Cl at the Σ5 (210)[001] symmetric tilt grain boundary in fcc Cu, one solute atom per 0.86 nm² | RPBE (remark: only its sign in r2SCAN was checked against measurements) | change in ideal work of separation per segregant atom, Rice-Wang thermodynamic model, segregant at its most favourable site on either fracture surface (negative if embrittling): -2.70 eV
Mn + Cd system (two neutral atoms in free space), head-on impact, CM-frame energies, lowest electronic state obtained | scalar-relativistic MP2 (remark: not checked against measurements) | turning-point distance for a collision energy of 1000 eV: 0.607 Å | turning-point distance for a collision energy of 3000 eV: 0.4289 Å